Relaxed structures from a DFT study of Be on Ga's site next to a vacancy of Ga in GaN (P63mc)

They can include metastable forms and reference structures, such as a clean host or a free molecule. Learned potentials proposed many of the starting structures, and made any amorphous part.

A periodic cell (BeGa148N150, charge -1, net moment 3 μB), relaxed in DD-r2SCAN (18.4% exact exchange):
299
Lattice="15.8551 0 0 -7.9275 13.7309 0 0 0 15.4707" pbc="T T T"
Ga 0.004 1.834 -0.001
Ga 12.686 1.842 -0.001
Ga -1.585 4.584 -0.001
Ga 4.755 4.577 -0.001
Be -1.594 10.005 0.02
Ga 1.493 10.031 0.016
Ga -3.161 12.793 0.001
Ga 6.349 12.818 -0.001
Ga 3.195 12.855 0.015
N -1.589 10.047 1.834
N 0.001 1.832 1.946
N 3.172 1.83 1.945
N 6.333 1.842 1.947
N 9.523 1.843 1.949
N 12.686 1.833 1.947
N -1.584 4.574 1.945
N 1.585 4.577 1.945
N 4.751 4.582 1.946
N 7.926 4.58 1.944
N 11.103 4.583 1.946
N -3.171 7.317 1.942
N -0.002 7.319 1.945
N 3.169 7.322 1.944
N 6.339 7.325 1.945
N 9.511 7.324 1.943
N -4.758 10.07 1.941
N 1.581 10.061 1.95
N 4.752 10.071 1.945
N 7.926 10.07 1.944
N -6.346 12.818 1.944
N -3.18 12.819 1.94
N 3.182 12.824 1.949
N 6.345 12.818 1.945
N 0 12.816 2.175
Ga -3.146 9.163 2.531
Ga -0.04 9.165 2.542
Ga -1.625 11.831 2.509
Ga 1.588 0.916 2.576
Ga 4.762 0.912 2.574
Ga 11.097 0.926 2.583
Ga 14.271 0.918 2.578
Ga 7.926 0.963 2.562
Ga 0 3.663 2.577
Ga 3.17 3.661 2.575
Ga 6.338 3.668 2.572
Ga 9.517 3.671 2.572
Ga 12.685 3.666 2.577
Ga -1.587 6.409 2.571
Ga 1.578 6.411 2.573
Ga 4.753 6.41 2.577
Ga 7.928 6.409 2.574
Ga 11.102 6.414 2.573
Ga 3.166 9.149 2.574
Ga 6.341 9.155 2.574
Ga 9.519 9.156 2.57
Ga -4.761 11.896 2.568
Ga 1.625 11.876 2.572
Ga 4.765 11.9 2.579
Ga 7.929 11.899 2.577
N 1.585 0.915 4.523
N 4.756 0.916 4.522
N 7.928 0.926 4.522
N 11.1 0.917 4.528
N 14.27 0.916 4.524
N 0 3.661 4.524
N 3.17 3.661 4.523
N 6.34 3.666 4.522
N 9.514 3.666 4.522
N 12.684 3.663 4.524
N -1.587 6.405 4.519
N 1.585 6.407 4.521
N 4.755 6.409 4.524
N 7.926 6.41 4.522
N 11.097 6.409 4.521
N -3.17 9.154 4.5
N -0.005 9.154 4.506
N 3.171 9.152 4.521
N 6.341 9.155 4.522
N 9.511 9.154 4.519
N -4.759 11.901 4.516
N -1.59 11.891 4.491
N 1.595 11.897 4.522
N 4.758 11.901 4.524
N 7.927 11.9 4.523
Ga -3.171 7.329 5.143
Ga -0.003 7.326 5.144
Ga -4.751 10.066 5.141
Ga -1.588 10.067 5.14
Ga 1.578 10.063 5.146
Ga -3.167 12.811 5.139
Ga -0.007 12.813 5.129
Ga 0.001 1.831 5.157
Ga 3.172 1.83 5.155
Ga 6.34 1.833 5.153
Ga 9.512 1.835 5.156
Ga 12.685 1.833 5.157
Ga -1.586 4.579 5.156
Ga 1.585 4.578 5.156
Ga 4.755 4.578 5.156
Ga 7.927 4.579 5.155
Ga 11.098 4.581 5.155
Ga 3.169 7.323 5.156
Ga 6.341 7.324 5.156
Ga 9.513 7.325 5.154
Ga 4.754 10.068 5.155
Ga 7.929 10.068 5.155
Ga -6.34 12.814 5.155
Ga 3.173 12.817 5.159
Ga 6.344 12.816 5.157
N 0 1.83 7.102
N 3.171 1.83 7.101
N 6.341 1.831 7.099
N 9.512 1.832 7.1
N 12.685 1.832 7.102
N -1.586 4.577 7.102
N 1.585 4.577 7.102
N 4.756 4.577 7.102
N 7.926 4.577 7.101
N 11.098 4.577 7.102
N -3.172 7.323 7.092
N -0.001 7.321 7.092
N 3.169 7.323 7.102
N 6.341 7.323 7.102
N 9.512 7.323 7.101
N -4.758 10.069 7.09
N -1.588 10.068 7.089
N 1.584 10.068 7.093
N 4.755 10.068 7.101
N 7.926 10.069 7.101
N -6.342 12.815 7.101
N -3.171 12.814 7.089
N -0.002 12.814 7.082
N 3.17 12.815 7.103
N 6.342 12.815 7.102
Ga 1.587 0.914 7.736
Ga 4.757 0.911 7.732
Ga 7.926 0.911 7.73
Ga 11.097 0.917 7.734
Ga 14.269 0.916 7.736
Ga 0 3.662 7.736
Ga 3.171 3.661 7.737
Ga 6.342 3.66 7.737
Ga 9.512 3.662 7.737
Ga 12.683 3.663 7.736
Ga -1.587 6.411 7.733
Ga 1.582 6.409 7.735
Ga 4.755 6.407 7.737
Ga 7.927 6.407 7.737
Ga 11.1 6.41 7.735
Ga -3.173 9.153 7.726
Ga -0.003 9.152 7.724
Ga 3.167 9.154 7.734
Ga 6.341 9.154 7.737
Ga 9.515 9.155 7.734
Ga -4.753 11.897 7.73
Ga -1.586 11.899 7.724
Ga 1.579 11.899 7.73
Ga 4.756 11.899 7.735
Ga 7.928 11.899 7.736
N 1.586 0.914 9.68
N 4.757 0.911 9.676
N 7.926 0.91 9.674
N 11.098 0.917 9.675
N 14.269 0.915 9.68
N 0 3.661 9.68
N 3.17 3.66 9.681
N 6.342 3.659 9.68
N 9.511 3.66 9.68
N 12.683 3.662 9.68
N -1.587 6.41 9.679
N 1.582 6.409 9.681
N 4.755 6.407 9.682
N 7.926 6.407 9.681
N 11.099 6.408 9.68
N -0.002 9.15 9.663
N -3.175 9.151 9.666
N 3.167 9.154 9.679
N 6.34 9.154 9.682
N 9.514 9.154 9.68
N -4.756 11.897 9.676
N -1.587 11.898 9.666
N 1.58 11.899 9.678
N 4.757 11.898 9.678
N 7.927 11.899 9.68
Ga 0.001 1.831 10.315
Ga 3.175 1.827 10.316
Ga 6.344 1.825 10.321
Ga 9.507 1.827 10.32
Ga 12.682 1.832 10.315
Ga -1.587 4.58 10.314
Ga 1.585 4.578 10.317
Ga 4.758 4.574 10.318
Ga 7.926 4.574 10.32
Ga 11.096 4.577 10.318
Ga -3.172 7.329 10.321
Ga -0.004 7.329 10.322
Ga 3.168 7.323 10.317
Ga 6.341 7.322 10.317
Ga 9.513 7.323 10.317
Ga -4.75 10.066 10.322
Ga -1.588 10.064 10.302
Ga 1.574 10.063 10.314
Ga 4.752 10.068 10.317
Ga 7.929 10.068 10.317
Ga -6.339 12.813 10.313
Ga -3.168 12.81 10.317
Ga -0.011 12.813 10.32
Ga 3.169 12.817 10.305
Ga 6.341 12.815 10.315
N -1.587 10.06 12.222
N 3.171 12.82 12.245
N 0.001 1.83 12.259
N 3.174 1.828 12.26
N 6.342 1.823 12.255
N 9.511 1.824 12.255
N 12.685 1.832 12.258
N -1.585 4.577 12.257
N 1.585 4.579 12.26
N 4.757 4.576 12.26
N 7.926 4.574 12.262
N 11.097 4.578 12.26
N -3.171 7.331 12.262
N -0.004 7.331 12.264
N 3.167 7.325 12.26
N 6.34 7.323 12.261
N 9.512 7.323 12.259
N -4.747 10.065 12.264
N 1.567 10.061 12.255
N 4.748 10.069 12.263
N 7.927 10.067 12.261
N -6.342 12.814 12.256
N -3.164 12.808 12.256
N -0.016 12.806 12.268
N 6.341 12.815 12.259
Ga 1.589 0.913 12.893
Ga 4.766 0.905 12.896
Ga 11.093 0.918 12.891
Ga 14.269 0.917 12.893
Ga 6.343 3.648 12.903
Ga -0.001 3.663 12.893
Ga 3.172 3.66 12.894
Ga 9.512 3.652 12.902
Ga 12.683 3.665 12.893
Ga -1.588 6.411 12.895
Ga 1.577 6.414 12.897
Ga 4.753 6.407 12.894
Ga 7.928 6.405 12.896
Ga 11.103 6.413 12.897
Ga -3.145 9.166 12.939
Ga -0.034 9.166 12.94
Ga 3.152 9.158 12.897
Ga 6.338 9.155 12.895
Ga 9.522 9.155 12.898
Ga -4.751 11.898 12.895
Ga -1.579 11.867 12.915
Ga 1.57 11.905 12.853
Ga 4.75 11.903 12.891
Ga 7.929 11.899 12.892
Ga 7.925 0.899 12.956
N 1.586 0.916 14.838
N 4.761 0.897 14.839
N 11.108 0.929 14.836
N 14.272 0.919 14.839
N 7.934 0.979 14.833
N 0 3.662 14.837
N 3.167 3.66 14.839
N 6.329 3.667 14.843
N 9.528 3.677 14.843
N 12.688 3.667 14.837
N -1.589 6.401 14.835
N 1.57 6.417 14.841
N 4.748 6.415 14.838
N 7.927 6.411 14.839
N 11.11 6.424 14.839
N 3.142 9.161 14.843
N 6.335 9.159 14.84
N 9.526 9.159 14.84
N -1.801 11.614 14.81
N 1.779 11.79 14.763
N -4.771 11.901 14.835
N 4.763 11.905 14.838
N 7.926 11.9 14.836
N -3.094 9.192 14.869
N -0.106 9.189 14.873
Ga 3.182 1.823 15.468
Ga 6.373 1.796 15.463
Ga 9.486 1.811 15.463
Ga 1.581 4.585 15.469
Ga 7.927 4.569 15.464
Ga 11.104 4.591 15.469
Ga 3.158 7.326 15.469
Ga 6.339 7.324 15.469
Ga 9.519 7.327 15.467
Ga -3.151 7.364 15.464
Ga -0.03 7.36 15.466
Ga -4.703 10.065 15.461
Ga 4.737 10.072 15.468
Ga 7.935 10.068 15.468
Ga -6.341 12.813 15.468

A periodic cell (BeGa148N150, charge -2, net moment 2 μB), relaxed in DD-r2SCAN (18.4% exact exchange):
299
Lattice="15.8551 0 0 -7.9275 13.7309 0 0 0 15.4707" pbc="T T T"
Be -0.009 1.772 0.031
Ga 3.074 1.801 0.032
Ga 6.319 1.836 0.002
Ga 9.52 1.831 0
Ga -1.563 4.555 0.014
Ga 4.77 4.618 0.028
Ga 7.931 4.579 0.003
Ga 11.104 4.574 0.002
Ga -3.154 7.313 -0.001
Ga 6.337 7.332 0.001
Ga 9.517 7.325 0.002
Ga -4.76 10.077 0.001
Ga -1.588 10.073 0.002
Ga 4.761 10.085 0.001
Ga 7.928 10.077 0.002
Ga -3.185 12.823 0.003
Ga -0.003 12.817 0
Ga -6.371 12.857 -0.001
Ga 6.363 12.859 -0.001
N -0.005 1.809 1.835
N 6.339 1.83 1.948
N 9.512 1.83 1.946
N 12.681 1.83 1.944
N -1.589 4.575 1.945
N 7.93 4.576 1.948
N 11.097 4.576 1.947
N -3.168 7.321 1.946
N -0.003 7.328 1.942
N 3.176 7.329 1.944
N 6.344 7.324 1.948
N 9.515 7.322 1.948
N -4.756 10.068 1.947
N -1.588 10.073 1.949
N 1.584 10.072 1.942
N 4.759 10.074 1.949
N 7.929 10.066 1.948
N -6.344 12.809 1.947
N -3.172 12.814 1.948
N -0.002 12.816 1.946
N 3.169 12.816 1.945
N 6.34 12.811 1.947
N 3.169 1.819 1.957
N 4.766 4.581 1.954
N 1.591 4.558 2.06
Ga 1.545 0.935 2.541
Ga 14.304 0.935 2.533
Ga 0.043 3.631 2.486
Ga 1.584 6.352 2.522
Ga 4.744 0.918 2.577
Ga 7.925 0.917 2.576
Ga 11.106 0.917 2.572
Ga 3.135 3.675 2.553
Ga 6.337 3.662 2.581
Ga 9.516 3.661 2.578
Ga 12.695 3.659 2.57
Ga -1.568 6.398 2.569
Ga 4.743 6.411 2.578
Ga 7.926 6.408 2.578
Ga 11.105 6.406 2.576
Ga 0.003 9.142 2.568
Ga 3.169 9.145 2.568
Ga -3.169 9.15 2.575
Ga 6.34 9.155 2.577
Ga 9.513 9.155 2.578
Ga -4.763 11.905 2.574
Ga -1.588 11.899 2.578
Ga 1.586 11.897 2.573
Ga 4.76 11.905 2.574
Ga 7.926 11.903 2.572
N 1.58 0.913 4.509
N 4.759 0.909 4.526
N 7.927 0.915 4.524
N 11.096 0.914 4.522
N 14.268 0.911 4.504
N -0.019 3.641 4.507
N 3.194 3.648 4.535
N 6.348 3.66 4.528
N 9.513 3.661 4.526
N 12.677 3.66 4.519
N -1.587 6.406 4.521
N 1.585 6.424 4.522
N 4.759 6.408 4.527
N 7.929 6.408 4.525
N 11.098 6.407 4.524
N -3.173 9.153 4.524
N -0.003 9.158 4.521
N 3.173 9.158 4.521
N 6.343 9.154 4.525
N 9.513 9.153 4.526
N -4.757 11.898 4.524
N -1.586 11.9 4.526
N 1.584 11.901 4.522
N 4.754 11.9 4.523
N 7.926 11.896 4.522
Ga -0.005 1.834 5.139
Ga 3.165 1.83 5.143
Ga 12.691 1.828 5.14
Ga -1.576 4.566 5.135
Ga 1.578 4.57 5.084
Ga 0.007 7.319 5.143
Ga 3.161 7.32 5.145
Ga 1.585 10.067 5.149
Ga -6.345 12.822 5.143
Ga 6.342 12.821 5.143
Ga 6.339 1.83 5.155
Ga 9.514 1.829 5.155
Ga 4.752 4.572 5.154
Ga 7.928 4.576 5.157
Ga 11.102 4.575 5.154
Ga -3.165 7.319 5.152
Ga 6.339 7.322 5.154
Ga 9.514 7.322 5.156
Ga -4.756 10.07 5.156
Ga -1.584 10.067 5.153
Ga 4.754 10.07 5.152
Ga 7.927 10.071 5.156
Ga -3.173 12.815 5.156
Ga -0.001 12.815 5.155
Ga 3.171 12.815 5.153
N -0.003 1.824 7.094
N 3.17 1.825 7.097
N 6.342 1.829 7.103
N 9.512 1.83 7.104
N 12.682 1.829 7.092
N -1.59 4.576 7.091
N 1.584 4.575 7.069
N 4.76 4.577 7.105
N 7.929 4.577 7.104
N 11.098 4.576 7.102
N -3.174 7.324 7.099
N -0.004 7.325 7.097
N 3.173 7.326 7.098
N 6.345 7.325 7.101
N 9.513 7.323 7.103
N -4.757 10.069 7.103
N -1.588 10.07 7.101
N 1.584 10.071 7.097
N 4.757 10.071 7.1
N 7.928 10.069 7.103
N -6.343 12.811 7.094
N -3.172 12.814 7.104
N -0.001 12.816 7.103
N 3.17 12.816 7.102
N 6.341 12.814 7.094
Ga 1.582 0.914 7.724
Ga 4.751 0.916 7.734
Ga 7.926 0.915 7.738
Ga 11.102 0.916 7.735
Ga 14.269 0.915 7.727
Ga 0.004 3.663 7.711
Ga 3.16 3.663 7.717
Ga 6.34 3.661 7.734
Ga 9.514 3.661 7.737
Ga 12.688 3.659 7.73
Ga -1.585 6.403 7.726
Ga 1.584 6.398 7.714
Ga 4.755 6.409 7.728
Ga 7.927 6.408 7.736
Ga 11.1 6.407 7.735
Ga -3.171 9.152 7.735
Ga 0 9.151 7.731
Ga 3.169 9.153 7.731
Ga 6.34 9.155 7.735
Ga 9.513 9.154 7.737
Ga -4.761 11.902 7.736
Ga -1.587 11.899 7.737
Ga 1.585 11.898 7.736
Ga 4.758 11.901 7.734
Ga 7.926 11.903 7.733
N 1.583 0.911 9.664
N 4.754 0.916 9.68
N 7.925 0.916 9.684
N 11.099 0.916 9.682
N 14.265 0.913 9.668
N -0.002 3.66 9.659
N 3.165 3.661 9.671
N 6.344 3.66 9.679
N 9.513 3.661 9.682
N 12.684 3.658 9.677
N -1.589 6.404 9.67
N 1.584 6.405 9.664
N 4.759 6.41 9.669
N 7.928 6.408 9.681
N 11.098 6.407 9.681
N -3.172 9.154 9.681
N -0.001 9.157 9.674
N 3.17 9.157 9.674
N 6.341 9.155 9.68
N 9.513 9.154 9.682
N -4.76 11.901 9.682
N -1.588 11.901 9.682
N 1.584 11.901 9.682
N 4.757 11.902 9.68
N 7.926 11.903 9.68
Ga -0.001 1.829 10.301
Ga 3.159 1.828 10.312
Ga 6.336 1.831 10.32
Ga 9.514 1.83 10.319
Ga 12.691 1.829 10.324
Ga -1.58 4.573 10.313
Ga 1.575 4.578 10.311
Ga 4.752 4.58 10.3
Ga 7.926 4.577 10.317
Ga 11.103 4.575 10.316
Ga -3.166 7.32 10.317
Ga 0 7.32 10.308
Ga 3.167 7.322 10.308
Ga 6.339 7.324 10.315
Ga 9.514 7.323 10.317
Ga -4.756 10.071 10.318
Ga -1.584 10.067 10.318
Ga 1.584 10.066 10.319
Ga 4.753 10.071 10.318
Ga 7.926 10.073 10.316
Ga -6.346 12.824 10.324
Ga -3.175 12.818 10.319
Ga -0.001 12.815 10.319
Ga 3.172 12.816 10.318
Ga 6.342 12.823 10.323
N -0.001 1.825 12.221
N 4.756 4.583 12.24
N -0.011 7.325 12.235
N 3.179 7.325 12.235
N 3.152 1.827 12.252
N 6.333 1.832 12.265
N 9.513 1.83 12.263
N 12.693 1.828 12.266
N -1.578 4.571 12.252
N 1.569 4.576 12.258
N 7.926 4.577 12.261
N 11.099 4.576 12.258
N -3.17 7.321 12.26
N 6.344 7.325 12.258
N 9.514 7.323 12.261
N -4.757 10.073 12.262
N -1.587 10.072 12.259
N 1.584 10.067 12.26
N 4.756 10.074 12.259
N 7.928 10.071 12.258
N -6.346 12.825 12.266
N -3.176 12.82 12.262
N -0.002 12.817 12.262
N 3.17 12.817 12.261
N 6.343 12.825 12.263
Ga 1.553 0.933 12.943
Ga 4.734 0.924 12.902
Ga 7.922 0.918 12.899
Ga 11.108 0.918 12.901
Ga 14.298 0.931 12.942
Ga 0.011 3.636 12.915
Ga 3.151 3.674 12.85
Ga 6.331 3.667 12.896
Ga 9.514 3.662 12.896
Ga 12.694 3.662 12.9
Ga -1.573 6.399 12.895
Ga 1.582 6.414 12.938
Ga 4.747 6.412 12.891
Ga 7.926 6.41 12.897
Ga 11.103 6.407 12.897
Ga 0 9.14 12.905
Ga 3.17 9.143 12.905
Ga -3.169 9.153 12.897
Ga 6.339 9.158 12.895
Ga 9.512 9.156 12.896
Ga -4.766 11.909 12.901
Ga -1.591 11.901 12.897
Ga 1.586 11.896 12.898
Ga 4.762 11.907 12.9
Ga 7.925 11.906 12.898
N 4.726 0.923 14.845
N 7.92 0.922 14.843
N 11.111 0.923 14.843
N -0.221 3.369 14.803
N 3.375 3.543 14.753
N 6.346 3.669 14.84
N 9.512 3.663 14.839
N 12.673 3.664 14.837
N -1.579 6.389 14.835
N 4.764 6.421 14.832
N 7.93 6.412 14.841
N 11.1 6.409 14.84
N 1.591 6.53 14.782
N -3.176 9.153 14.84
N -0.02 9.172 14.841
N 3.193 9.18 14.841
N 6.347 9.16 14.838
N 9.513 9.155 14.839
N -4.772 11.91 14.843
N -1.597 11.912 14.84
N 1.585 11.907 14.84
N 4.77 11.92 14.841
N 7.925 11.895 14.837
N 1.482 0.952 14.873
N 14.345 0.951 14.87
Ga 12.74 1.829 15.466
Ga 0.043 7.286 15.46
Ga 3.131 7.3 15.461
Ga 1.585 10.057 15.461
Ga 3.178 12.82 15.469

A periodic cell (BeGa148N150, charge -3, net moment 1 μB), relaxed in DD-r2SCAN (18.4% exact exchange):
299
Lattice="15.8551 0 0 -7.9275 13.7309 0 0 0 15.4707" pbc="T T T"
Be 0.005 1.773 0.022
Ga -1.554 4.557 0.014
Ga 7.93 4.575 0.001
Ga 11.108 4.573 0.002
Ga -3.154 7.313 0
Ga 9.515 7.323 0.002
Ga -4.761 10.078 0.001
Ga -1.59 10.077 0.004
Ga 4.763 10.082 0
Ga 7.928 10.075 0.001
Ga -3.182 12.823 0.001
N -0.006 1.811 1.834
N 3.169 1.821 1.945
N 6.34 1.83 1.943
N 9.513 1.83 1.947
N 12.682 1.83 1.945
N -1.594 4.578 1.947
N 4.766 4.58 1.943
N 11.097 4.577 1.949
N -3.17 7.322 1.948
N -0.01 7.337 1.946
N 3.175 7.331 1.944
N 6.344 7.324 1.948
N 9.515 7.323 1.949
N -4.757 10.068 1.949
N 1.584 10.073 1.944
N 4.76 10.075 1.95
N 7.929 10.066 1.949
N -6.343 12.809 1.947
N -0.001 12.816 1.947
N 3.17 12.816 1.946
N 6.341 12.811 1.947
N 7.934 4.578 1.95
N -1.591 10.075 1.952
N -3.172 12.81 1.951
N 1.573 4.573 2.126
Ga 1.555 0.943 2.524
Ga 14.307 0.936 2.531
Ga 0.036 3.631 2.493
Ga 3.132 3.679 2.521
Ga 1.58 6.365 2.528
Ga 4.738 0.924 2.562
Ga 7.921 0.919 2.57
Ga 11.107 0.918 2.571
Ga 6.329 3.665 2.565
Ga 9.514 3.661 2.577
Ga 12.694 3.66 2.57
Ga -1.568 6.399 2.571
Ga 4.741 6.4 2.564
Ga 7.924 6.407 2.575
Ga 11.103 6.406 2.576
Ga 0 9.147 2.57
Ga 3.17 9.144 2.565
Ga -3.17 9.152 2.576
Ga 6.34 9.152 2.574
Ga 9.513 9.154 2.578
Ga -4.763 11.907 2.572
Ga -1.59 11.903 2.578
Ga 1.586 11.898 2.572
Ga 4.762 11.905 2.573
Ga 7.928 11.905 2.569
N 1.579 0.913 4.503
N 4.76 0.909 4.519
N 7.928 0.915 4.522
N 11.096 0.914 4.522
N 14.267 0.91 4.504
N -0.03 3.637 4.516
N 3.196 3.647 4.527
N 6.35 3.661 4.521
N 9.513 3.661 4.526
N 12.675 3.66 4.521
N -1.588 6.408 4.524
N 1.583 6.438 4.531
N 4.759 6.41 4.522
N 7.929 6.408 4.525
N 11.097 6.407 4.526
N -3.173 9.153 4.526
N -0.004 9.162 4.524
N 3.173 9.162 4.521
N 6.343 9.155 4.525
N 9.513 9.153 4.527
N -4.757 11.897 4.524
N -1.586 11.901 4.527
N 1.584 11.903 4.523
N 4.754 11.901 4.524
N 7.926 11.896 4.521
Ga -0.004 1.831 5.138
Ga 3.165 1.834 5.132
Ga 6.336 1.831 5.147
Ga 12.692 1.828 5.141
Ga -1.578 4.566 5.14
Ga 1.579 4.571 5.058
Ga 4.75 4.571 5.144
Ga 0.006 7.322 5.148
Ga 3.164 7.322 5.145
Ga 1.585 10.068 5.149
Ga -6.344 12.825 5.139
Ga 6.342 12.821 5.142
Ga 9.513 1.829 5.154
Ga 7.925 4.575 5.152
Ga 11.101 4.574 5.155
Ga -3.166 7.319 5.153
Ga 6.337 7.32 5.15
Ga 9.513 7.322 5.156
Ga -4.757 10.071 5.156
Ga -1.585 10.07 5.154
Ga 4.754 10.07 5.151
Ga 7.926 10.071 5.155
Ga -3.174 12.819 5.152
Ga -0.001 12.817 5.154
Ga 3.171 12.816 5.153
N -0.003 1.823 7.093
N 3.17 1.824 7.089
N 6.342 1.829 7.097
N 9.512 1.83 7.103
N 12.682 1.829 7.093
N -1.592 4.577 7.095
N 1.583 4.576 7.057
N 4.761 4.578 7.097
N 7.929 4.577 7.101
N 11.097 4.576 7.104
N -3.174 7.324 7.101
N -0.006 7.327 7.1
N 3.174 7.328 7.097
N 6.346 7.325 7.098
N 9.513 7.323 7.104
N -4.757 10.069 7.104
N -1.588 10.071 7.103
N 1.585 10.072 7.099
N 4.757 10.071 7.1
N 7.928 10.069 7.103
N -6.343 12.811 7.091
N -3.172 12.814 7.101
N -0.001 12.816 7.103
N 3.17 12.816 7.103
N 6.341 12.813 7.094
Ga 1.585 0.915 7.722
Ga 4.75 0.919 7.732
Ga 7.924 0.917 7.738
Ga 11.101 0.917 7.737
Ga 14.271 0.916 7.728
Ga 0.009 3.664 7.708
Ga 3.159 3.664 7.709
Ga 6.337 3.661 7.732
Ga 9.512 3.661 7.737
Ga 12.689 3.659 7.734
Ga -1.585 6.403 7.73
Ga 1.585 6.395 7.711
Ga 4.755 6.406 7.727
Ga 7.925 6.407 7.736
Ga 11.1 6.406 7.737
Ga -3.171 9.153 7.737
Ga 0 9.152 7.734
Ga 3.17 9.151 7.733
Ga 6.34 9.153 7.735
Ga 9.512 9.154 7.738
Ga -4.76 11.903 7.735
Ga -1.589 11.901 7.737
Ga 1.585 11.899 7.738
Ga 4.759 11.901 7.736
Ga 7.928 11.904 7.734
N 1.584 0.91 9.659
N 4.754 0.916 9.674
N 7.925 0.916 9.683
N 11.1 0.916 9.683
N 14.265 0.913 9.668
N 0.001 3.66 9.655
N 3.167 3.66 9.658
N 6.344 3.659 9.673
N 9.513 3.661 9.682
N 12.685 3.658 9.679
N -1.589 6.404 9.672
N 1.585 6.404 9.659
N 4.76 6.41 9.665
N 7.928 6.407 9.68
N 11.099 6.407 9.682
N -3.172 9.153 9.682
N 0 9.157 9.675
N 3.17 9.158 9.674
N 6.342 9.155 9.679
N 9.513 9.154 9.682
N -4.76 11.901 9.68
N -1.588 11.901 9.682
N 1.585 11.901 9.683
N 4.758 11.901 9.681
N 7.927 11.902 9.679
Ga 0.003 1.831 10.302
Ga 3.159 1.833 10.318
Ga 6.333 1.833 10.323
Ga 9.513 1.83 10.321
Ga 12.693 1.828 10.327
Ga -1.574 4.571 10.316
Ga 1.584 4.574 10.321
Ga 4.748 4.576 10.308
Ga 7.922 4.574 10.32
Ga 11.103 4.574 10.319
Ga -3.165 7.319 10.32
Ga 0.004 7.317 10.31
Ga 3.168 7.317 10.309
Ga 6.336 7.32 10.318
Ga 9.513 7.321 10.319
Ga -4.756 10.073 10.32
Ga -1.583 10.068 10.321
Ga 1.585 10.065 10.322
Ga 4.753 10.068 10.321
Ga 7.925 10.073 10.318
Ga -6.344 12.827 10.326
Ga -3.175 12.822 10.321
Ga -0.002 12.816 10.321
Ga 3.172 12.815 10.32
Ga 6.343 12.823 10.325
N 0 1.824 12.219
N 3.15 1.819 12.24
N 4.761 4.586 12.23
N -0.01 7.324 12.233
N 3.179 7.324 12.233
N 6.333 1.832 12.263
N 9.514 1.829 12.264
N 12.694 1.828 12.267
N -1.574 4.569 12.254
N 1.579 4.573 12.251
N 7.928 4.576 12.259
N 11.102 4.575 12.26
N -3.169 7.32 12.262
N 6.346 7.326 12.257
N 9.515 7.322 12.261
N -4.757 10.071 12.262
N -1.586 10.071 12.26
N 1.585 10.067 12.262
N 4.757 10.073 12.26
N 7.928 10.07 12.259
N -6.346 12.821 12.264
N -3.174 12.818 12.259
N -0.001 12.816 12.263
N 3.171 12.816 12.262
N 6.344 12.824 12.264
Ga 1.562 0.938 12.947
Ga 4.727 0.93 12.915
Ga 7.918 0.92 12.902
Ga 11.109 0.918 12.904
Ga 14.304 0.933 12.943
Ga 0.032 3.638 12.918
Ga 3.164 3.664 12.944
Ga 6.321 3.669 12.909
Ga 9.513 3.663 12.898
Ga 12.7 3.662 12.901
Ga -1.568 6.397 12.896
Ga 1.586 6.398 12.943
Ga 4.745 6.401 12.895
Ga 7.924 6.406 12.898
Ga 11.103 6.405 12.898
Ga 0.001 9.136 12.908
Ga 3.17 9.135 12.909
Ga -3.168 9.153 12.898
Ga 6.339 9.153 12.898
Ga 9.513 9.155 12.897
Ga -4.763 11.911 12.902
Ga -1.593 11.902 12.9
Ga 1.586 11.895 12.901
Ga 4.764 11.905 12.902
Ga 7.929 11.906 12.901
N 4.741 0.892 14.847
N 7.925 0.92 14.843
N 11.115 0.922 14.844
N -0.225 3.366 14.801
N 3.305 3.578 14.774
N 6.372 3.671 14.842
N 9.523 3.664 14.84
N 12.679 3.665 14.839
N -1.582 6.392 14.837
N 4.765 6.413 14.831
N 7.934 6.412 14.841
N 11.1 6.409 14.841
N 1.576 6.574 14.777
N -3.177 9.153 14.842
N -0.026 9.184 14.843
N 3.196 9.182 14.844
N 6.349 9.156 14.84
N 9.513 9.153 14.84
N -4.771 11.904 14.843
N -1.593 11.905 14.841
N 1.587 11.906 14.842
N 4.773 11.919 14.842
N 7.929 11.893 14.839
N 14.345 0.948 14.869
N 1.486 0.951 14.872
Ga 6.307 1.841 15.459
Ga 9.52 1.831 15.469
Ga 12.744 1.829 15.465
Ga 3.088 1.883 15.458
Ga 4.699 4.561 15.456
Ga 0.036 7.301 15.462
Ga 3.133 7.285 15.456
Ga 6.329 7.317 15.469
Ga 1.587 10.054 15.46
Ga -0.004 12.818 15.469
Ga 3.18 12.82 15.468
Ga -6.362 12.869 15.466
Ga 6.367 12.859 15.468
